| Crystal | Space group | System | Functional | Work function Φ [eV] |
|---|---|---|---|---|
| Ta2Ge | I4/mcm, No. 140 | (101) surface plane, film 8.0 angstroms in thickness | HISS | 4.0 |